Computed values

r2SCAN+rVV10 predicts that (111)-oriented bixbyite Y$_{2}$O$_{3}$ fluorinated to 3.1 bridging F per nm² and then covered with 3.1 adsorbed HF per nm² (surface unit cell of 1.94 nm²) (remark: a rebuilt layer, which a real surface needn't reach) has an initial-state mean Bader charge of the surface yttrium atoms that go on to bond 1 added F of 2.22 e, a post-modification mean Bader charge of surface Y bound to 1 added F of 2.25 e, an initial average length of the back bonds to fluorine and oxygen left intact by the modification, for surface yttrium that binds 1 of the introduced fluorine atoms of 2.279 angstrom and a ⟨d⟩ after modification (intact back bonds to F and O, surface Y with 1 added F) of 2.328 angstrom. PBEsol on HSE06 geometries gives yttrium replacing zirconium (Y$_{\mathrm{Zr}}$) in zircon (ZrSiO$_{4}$) (charge +1, spin 1, about C1 symmetry, nucleus: O with 1 Si at 1.60 Å, 1 Zr at 2.17 Å and 1 Y at 2.34 Å, 3.15 Å from the atom with the most spin) a ¹⁷O hyperfine coupling (A$_{xx}$ + A$_{yy}$ + A$_{zz}$)/3 of -0.93 MHz, a ¹⁷O dipolar hyperfine coupling T (A∥ = a$_{iso}$ + 2T) of -6.69 MHz, a ¹⁷O quadrupole coupling constant of 3.31 MHz and a site spin magnetisation (Voronoi-cell integration) of 0.085 electrons. PBE0-D3(BJ)//ωB97X-D3(BJ) gives the gas-phase dissociative electron attachment e⁻ + TaO(OH)(OtBu)2 → TaO(OtBu)2 + OH⁻ (remark: not checked against measurements) a 0 K thermochemical threshold energy of 3.80 eV. PBEsol on r2SCAN geometries gives amorphous SiBCN with 8% H and one added Ge atom (averaged over the lowest-energy site in each cell) (remark: not checked against measurements; the glass is a bond-switching model; the guest binds to a flaw of the glass in some cells; this method may prefer other sites; charge or spin leaves the guest in some cells; a charge between them is left out, as it didn't stay on the guest; inside a band) a (4+/2+) level relative to the valence band maximum of -0.79 eV. RPBE//rev-vdW-DF2 predicts that CH$_{3}$NHCH$_{2}$CH$_{2}$N(CH$_{3}$)CH$_{3}$(ads) → CH$_{3}$N(CH$_{3}$)CH$_{2}$CH$_{2}$NCH$_{3}$(ads) + H(ads) on Al-terminated NiAl(100) has an E$_{a}$ from the adsorbed reactant of 0.80 eV and an E$_{TS}$ − E(gas-phase reactant) of 0.18 eV. DFT-r2SCAN predicts that the Mg_Si substitutional defect at the (131) twin boundary in C54-type TiSi$_{2}$ (substituting on the most open Si site, one solute atom per 0.73 nm², with a the shortest axis and c the longest) (remark: not checked against measurements) has a segregation energy relative to a substitutional site in bulk TiSi$_{2}$ (negative = favorable segregation) of -0.50 eV. HISS predicts that a Ga vacancy near the interface between SiO$_{2}$ and GaN(1$\bar{1}$00) (d = 6.3 Å from interface 1 into GaN, NN: 4 N) (remark: one site in one model; the defect moves or rebonds away from this site; the same calculation in HSE06 missed its lab check) has a U_eff = E(q+1) + E(q−1) − 2E(q) at q = +3 of 1.03 eV. CCSD(T)//ωB97X-D3(BJ) predicts that dissociative electron attachment to gas-phase TaFCl$_{4}$ yielding TaFCl$_{3}$⁻ + Cl (remark: not checked against measurements) has a 0 K thermochemical threshold energy of 1.77 eV. optB88-vdW//rev-vdW-DF2 predicts that AlH(CH$_{3}$) on the Al-precovered (14.3 atoms nm⁻²), Al/Co-terminated CoAl(110) surface (0.91 nm² surface supercell) (remark: the same calculation in rev-vdW-DF2 missed its lab check on clean surfaces) has a reaction energy for formation from Al(s) and CH$_{4}$(g) of -0.09 eV and a ΔE$_{ads}$ relative to the clean surface (positive = weaker adsorption) of 1.49 eV. r2SCAN on r2SCAN+rVV10 geometries gives an O atom (in HO2; bonded to O, and to S of the surface) of reacted O3 (split into HO2 (with H from the slab, on S) and HOS (with SH from the slab, on Zn)) on zinc-blende ZnS(110), with one H2S for each top Zn, a third of them split into SH and H (coverage 0.82 per nm²) (remark: the surface is metastable, as it has a lower form; other products may be lower) an O Bader charge (ground state) of -0.68 e. a mean-field microkinetic model on r2SCAN+rVV10//rev-vdW-DF2 (worse than guessing on published processes) predicts that thermal ALD of CoSi2 on Si-terminated CoSi2(111) from CoCp(CO)2, then SiHCl3, then H2 (doses: 10 Pa for 2 s then 100 Pa for 10 s then 100 Pa for 10 s, with 5 s purges) (remark: this model missed its lab check; growth from the precursor alone may be false; the model has no sink for the precursor's carbon, so any that stays limits growth; saturation is unsure, as dense layers rebuild the surface; no growth of CoSi2, with solid SiO2 favoured; that may be false, as this functional puts deposition too far uphill) has a net Co loading per cycle at T = 100 °C of 0.00 atoms/nm² and a net Si loading per cycle at T = 100 °C of 0.00 atoms/nm². r2SCAN+rVV10 predicts that the etch step PF3(g) → F (on 2 Hf) + PF2 (on 1 Hf and 1 O), with the surface's Hf-O parted (PF3 breaking its P-F bond) on bare monoclinic HfO2(001) (1.06 nm² cell) (remark: the surface is metastable, as it has a lower form) has a TS Bader partial charge on the reacting Hf atom of 2.71 e, a TS Bader partial charge on the reacting O atom of -1.32 e, a TS Bader partial charge on the reacting P atom of 2.28 e and a TS Bader partial charge on the reacting F atom of -0.80 e. r2SCAN + Landauer transport gives the Σ27 (115)[1$\bar{1}$0] symmetric tilt GB in fcc Cu containing Ru (substituted for Cu, areal solute concentration 1.0 atoms/nm²) (remark: this method missed its lab check on pure metals' clean boundaries; may depend on the cell's size; may not be converged; the boundary changed form in its last relaxation) a solute-induced increase in specific grain boundary resistance of 0.146 fΩ m², an areal resistance of 0.268 fΩ m², a mean probability of electron backscattering at the interface of 23.2 % and a Landauer conductance per unit area of 0.8669 ×10¹⁵ S/m². rev-vdW-DF2 gives an ordered monolayer of the carboxylic acid C11H5F17O2 (R-COOH → RCOO* + ½ H2, R = 1H,1H,2H,2H-perfluorodecyl) on clean tungsten (110) surface (surface density 2.83 molecules per nm², 1 in each cell) (remark: this kind of calculation missed its lab check; such changes were mostly too negative; a carboxylate has bent over, and binds through its carbon too) a Φ$_{coated}$ − Φ$_{uncoated}$ of 0.53 eV. r2SCAN+rVV10 gives initially bare 4H-SiC(11-20), after adsorbing 1.9 Cl per nm² (1.07 nm² cell) a total number of ruptured back bonds in the cell of 0. r2SCAN-D4//ωB97X-D3(BJ) predicts that the reactant complex of the gas-phase abstraction Ru(cod)(CO)3 + Cl → Ru(cyclo[CH2CH2CHCHCH2CHCHCH])(CO)3 + HCl (doublet; cod: 1,5-cyclooctadiene) (remark: not checked against measurements) has a relative enthalpy ΔH at 298 K (isolated reactants taken as zero) of -167.9 kJ/mol. PBEsol on r2SCAN geometries gives an excess Ag atom in non-crystalline La$_{2}$O$_{3}$ (in the 0 charge state, mean over the most stable site of each cell) (remark: not checked against measurements; a learned potential made the glass; the glass settled further in some cells; this method may prefer other sites) a formation energy in the Ag-rich limit (bulk Ag reference) of 1.53 eV and a solution energy relative to a free silver atom of -1.56 eV. r2SCAN+rVV10 gives Ge(100)-(2×1), with one H on each dimer atom, after adsorbing 1.6 O per nm² (1.28 nm² cell) (remark: a rebuilt layer, which a real surface needn't reach) an initial-state mean Bader charge of the surface germanium atoms that go on to bond 1 added O of 0.31 e, a post-modification mean Bader charge of surface Ge bound to 1 added O of 0.96 e, a mean d(Ge–Ge) of intact back bonds, pre-modification, surface Ge receiving 1 added O of 2.447 angstrom and a mean bond distance from surface Ge carrying 1 added O to its back-bonded Ge neighbors, intact bonds, after modification of 2.446 angstrom. rev-vdW-DF2 gives the reaction Cu(hfac)2(g) → Cu(s) + 11/2 C(s) + 5/2 CF4(g) + 2 CO2(g) + 2 HF(g) (hfac: hexafluoroacetylacetonate) (remark: this method missed its lab check, putting depositions too far uphill) an electronic energy of reaction of -4.89 eV, a reaction free energy ΔG(T = 200 °C, p$_{i}$ = 1 bar for each gas) of -8.80 eV, a reaction free energy ΔG(T = 300 °C, p$_{i}$ = 1 bar for each gas) of -9.55 eV and a reaction free energy ΔG(T = 400 °C, p$_{i}$ = 1 bar for each gas) of -10.29 eV. harmonic transition-state theory on RPBE//rev-vdW-DF2 gives the reaction MoH2Cp2* → MoHCp2* + H* on Mo(321) precovered with 10.8 H per nm² (1.67 nm² cell) (remark: may be too fast, as any rise to the separated fragments isn't counted) a log10 of the reactive sticking coefficient at 300 °C, neglecting site blocking by the layer of -2.5. RPBE//r2SCAN+rVV10 predicts that a neutral Ga atom on Si's site in clean strained-Si (001) surface (2×1, +1.5% in-plane strain) (surface cell area 2.44 nm²) (remark: r2SCAN+rVV10 missed its lab check; a bare dimer is flat rather than buckled in some state; may include the trapping of the dopant's carrier; on this stretched face a flat dimer may be lower) has a layer-9-to-top-layer segregation energy, negative values favour segregation of -1.15 eV, a ΔE$_{seg}$ (L9 → L2), <0 favourable of -0.58 eV, an E$_{seg}$, 9th → 3rd layer, between dimer rows (negative if favorable) of -0.21 eV, an energy change on moving the atom from the ninth to the third layer, beneath a dimer row of -0.54 eV, an energy change on moving the atom from the ninth to the fourth layer, between dimer rows of -0.23 eV and an energy of the atom in the fourth layer under a dimer row relative to the ninth layer of -0.07 eV. transition-state theory on HSE06-D3(BJ)//r2SCAN+rVV10 with a ωB97M-V cluster correction gives the reaction O-Mg(C5H5)* + H2O2 → O-Mg(OOH)* + CpH (co-reactant's ligand exchange; following O-H* + MgCp2 → O-Mg(C5H5)* + CpH; the grafted Mg is bonded to one O and one OH of the surface) on α-cristobalite SiO2(101) with 4.9 single silanols per nm² (1.63 nm² cell) (remark: r2SCAN+rVV10 missed its lab check on barriers; a lower path may exist; the products lie above the transition state) a log10 of the barrier-crossing rate in s⁻¹ per vacant site from the gas phase at 200 °C and 1 Torr of 4.9, a log10 of the barrier-crossing rate in s⁻¹ per vacant site from the gas phase at 300 °C and 1 Torr of 4.3, a log10 of the barrier-crossing rate in s⁻¹ per vacant site from the gas phase at 400 °C and 1 Torr of 4.0, a decadic logarithm of the unimolecular rate constant (s⁻¹) for reaction of the adsorbed complex at 100 °C of 6.5, a decadic logarithm of the unimolecular rate constant (s⁻¹) for reaction of the adsorbed complex at 200 °C of 7.8 and a decadic logarithm of the unimolecular rate constant (s⁻¹) for reaction of the adsorbed complex at 300 °C of 8.6. ωB97M-V/SMD//B3LYP-D4 predicts that the reaction Si(OH)$_{3}$(OCH$_{3}$) + H$_{3}$PO$_{4}$ → CH$_{3}$OH + Si(OH)$_{3}$(OP(O)(OH)$_{2}$) in water (non-ionized species at 1 mol·L⁻¹ in pure water, solvent not modeled explicitly) (remark: checked against only a few measurements) has a Δ$_{r}$G(25 °C) of -1.9 kJ/mol and a Δ$_{r}$E (electronic) of -9.9 kJ/mol. PBE0-D3(BJ)//ωB97X-D3(BJ) gives gas-phase HfCl$_{3}$(hmds) → HfCl$_{3}$ + hmds (hmds: bis(trimethylsilyl)amido) (remark: not checked against measurements) a bond dissociation energy D_0 of 4.94 eV.